Simulation summary

We ran r²SCAN on Fe2CuGa [P4/mmm, #123] and found that its nearest neighbours (Cu–Ga) is 2.51 Å and its nearest neighbours (Fe–Fe) is 2.51 Å.